Simulation summary

Compound; Symmetry; Method; Remark; Energy relative to the P41212 phase [meV atom⁻¹]
fluorite silica; -; non-SCC DFTB (tight binding); -; 1594
germanium dioxide; I4_1/amd, No. 141; SevenNet-l3i5 (machine-learned potential); -; 70.97
SnF2; P42/mnm; DFT (LDA); doubtful: it includes the strain energy of another functional's geometry; 107.3